Simulation summary

compound	space group	system	theory	calculated band gap [eV]
CClN	I4mm, tetragonal	P = 1.5 GPa	HSE06+D3	6.63
Cu2ZnSnSe2Te2	C2, monoclinic	-	HSE06	0.58